| formula | symmetry | case | functional | result |
|---|---|---|---|---|
| FeSi-type RuSi | P213 | temperature: 600, doping: 21 | r2SCAN | Nv*K* (n-type, n = 10²¹ cm⁻³, T = 600 K) 7.1; thermoelectric power factor (PF) anisotropy ratio, best/worst axis, with electron doping optimized for the best axis (T = 600 K) 1.0; hole complexity factor at 600 K and p = 10²¹ cm⁻³ 3.0; peak σS² along the most favourable axis relative to σS² along the least favourable axis at equal p-type doping (600 K) 1.0 |
| K2TiO3 | Cmcm | - | r2SCAN+U | average volume per atom 15.9 Å³ per atom |
| InSb2Se | C2/m | - | HSE06 | calculated band gap Eg 0.21 eV |
| monoclinic Mg2Ge3O8 | C2/m, no. 12 | - | r2SCAN | E_form -2.19 eV/atom |
| Ga4GeSb2Te | I-42m | - | phonons at Γ and the response to a field (r2SCAN+rVV10) | εs (AMSET input) 16.4; effective polar optical phonon energy 24 meV |
| monoclinic Nb3Rh7 | C2/m, no. 12 | - | r2SCAN | E_form -0.54 eV/atom |
| tetragonal CaZr(AsO4)2 | I-4m2, no. 119 | - | HSE06 | average volume per atom 12.3 Å³ per atom |
| alpha-Na2PtO3(13-3) | - | - | r2SCAN | surface energy 1.15 J m⁻² |